With r²SCAN, we obtain for wurtzite GaN co-doped with Be (12.5% of cation sites) and Hf (12.5% of cation sites) (stress-free, one quasi-random Ga36Be6Hf6N48 cell, single domain) (remark: not checked against measurements) a piezoelectric modulus e33 of 1.66 C/m², a piezoelectric modulus e31 of -0.53 C/m², a piezoelectric modulus e15 of -0.19 C/m² and an e31,eff of a substrate-clamped thin film of -1.20 C/m².
With HSE, we obtain for interstitial O in amorphous In-Ga oxide (In:Ga = 1:2) (at a site where it rests at charge 0 as a peroxide ion, with O bonded to Ga at 1.95 Å, In at 2.31 Å, In at 2.54 Å, and O bonded to In at 2.19 Å, In at 2.22 Å, In at 2.49 Å) (remark: a learned potential made the glass; not checked against measurements, and a related check on crystals missed; one site in one model) a (0/2−) defect level above the top of the valence band of 1.48 eV.
With rev-vdW-DF2, we obtain for the step in which adsorbed TiBr4 and adsorbed SiCl3 react to give adsorbed TiBr3 and adsorbed SiBrCl3 on Si-terminated C54-TiSi2(111) (remark: close to its periodic image, so may depend on the cell's size; further bonds break past the saddle) a breaking Ti-Br bond distance at the TS of 2.60 Å, a d(Br–Si) at the transition state for the incipient bond of 3.10 Å, a magnitude of the imaginary vibrational wavenumber at the saddle point, slab kept rigid of 97 1/cm, a total net Bader charge of the adsorbed species in the TS geometry of -1.14 e and a ZPVE correction to the forward barrier height of -0.01 eV.
With r²SCAN, we obtain for an O atom (bonded to 3 In and 1 Zn; to 3 In without the defect; 2.88 Å from the defect) at interstitial H (charge -1; as H on metal; nearest metals Zn at 1.7 Å, In at 1.9 Å, In at 2.6 Å, Zn at 2.7 Å and In at 3.0 Å) in In-Ga-Zn oxide (amorphous, 2:1:1 metal atomic ratio) (remark: such values missed their lab check; a learned potential made the glass; usually not the lowest form at this charge) a ¹⁷O quadrupolar coupling constant C_Q of 3.69 MHz and a quadrupolar asymmetry parameter ηQ of 0.79.
Calculations on the formation of RhF2* and CH3CH(CH2)CH3* from Rh(CH3CH(CH2)CH3)F2* on RhAl(110) terminated by both Al and Rh atoms with r²SCAN+rVV10//rev-vdW-DF2 (remark: the same calculation in rev-vdW-DF2 missed its lab check; no saddle, as the path falls straight to the products) yield a top of the proposed energy profile, referenced to the adsorbed reactant of 0.89 eV.
With G0W0 from r²SCAN + r²SCAN relaxation energies, we obtain for Ta on Si's site in β-Si3N4 in P63/m (remark: spin-orbit coupling matters here, and is left out; less sure for a partly filled d or f shell; the host's gap may be too narrow; not converged with the cell's size; not checked against measurements) a (1+/0) defect level above the top of the valence band of 3.43 eV and a (0/1−) defect level above the top of the valence band of 4.63 eV.
Calculations on the gas-phase dissociative ionization e⁻ + CFBr → CBr + F⁺ + 2 e⁻ with ωB97M-V//ωB97X-D3(BJ) yield an Eth (thermochemical, 0 K) of 22.50 eV.
With r²SCAN on HSE06 geometries, we obtain for Sb on Al's site in alpha-Al2O3 in R-3c (charge +1, spin 1/2, about C3 symmetry, nucleus: O with 3 Al at 1.85 to 1.97 Å and 1 Sb at 2.04 Å, 2.04 Å from the atom with the most spin, mean of 3 alike) (remark: this charge is never the stable one; in a test radical the isotropic part was over 25% off the all-electron value) an isotropic ¹⁷O HFCC of -125 MHz and an anisotropic ¹⁷O hyperfine coupling constant b (A∥ = a + 2b) of -27.3 MHz.
Calculations on the exchange of a host Zr atom with a neighboring Zr vacancy in ZrSi2 in Cmcm (3.64 Å jump with fractional vector 0, -0.21, -0.5) with RPBE + a wind-force scattering model (remark: the same calculation in r2SCAN missed its lab check; another atom leaves its site on the way; its sign is often wrong in transition metals) yield a wind effective valence times resistivity, K, with the current parallel to the atomic jump (negative sign for a wind force along the electron flow) of 148 μΩ cm.
Calculations on the reaction Mo((CH3)3CN)2Cl2(g) + 9 H2O2(g) → Mo(s) + 2 CH3CN(g) + 4 CO(g) + 2 HCl(g) + 14 H2O(g) with ωB97M(2) with measured sublimation enthalpies (remark: the same calculation in ωB97M-V missed its lab check) yield an enthalpy of reaction at 298 K of -23.27 eV.
With ωB97M-V//ωB97X-D3(BJ), we obtain for gaseous Nb(NEt2)3 (name: tris(diethylamido)niobium) (remark: not checked against measurements) a VIE of 5.47 eV, an adiabatic ionisation energy to the rearranged cation of 4.86 eV, an adiabatic electron affinity (AEA) of 0.32 eV and a vertical detachment energy of the anion of 0.76 eV.
Calculations on the O–Mg complex (O_{i}–Mg_{Zn}) in InGaZnO4 in P2/m (Ga and Zn ordered in rows, charge +1, spin 1/2, about Cs symmetry, nucleus: In with 5 O at 2.07 to 2.20 Å, 2.59 Å from the atom with the most spin) with DD-PBE0 on HSE06 geometries (remark: the isotropic part lacks core polarization) yield an A_iso(¹¹⁵In) of -12.4 MHz and an anisotropic ¹¹⁵In hyperfine interaction constant b (A∥ = a + 2b) of -1.54 MHz.